DFT results

According to PBE, HfTi3O8 (space group C2/m) (+1.6% uniaxial strain along [001]) has a longest Ti bond length in the first coordination shell of 2.053 Å and an average transverse strain of -0.575 %.
At the PBE level, TiSi2O6 (space group C222) (-2.4% uniaxial strain along [010]) shows a longest Ti bond length in the first coordination shell of 1.810 Å and an average transverse strain of 0.782 %.
According to PBE, TiNbTa2Si8 (space group C222) (-3.6% biaxial strain in the (010) plane) has a longest Ti bond length in the first coordination shell of 3.216 Å and an ε_⊥ (normal to the (010) plane) of 2.418 %.
At the PBEsol level, hafnium titanate (space group C2/m, monoclinic) ((001) in-plane biaxial strain of +0.8%) shows a longest Ti bond length in the first coordination shell of 1.994 Å and an ε_⊥ (normal to the (001) plane) of -0.744 %.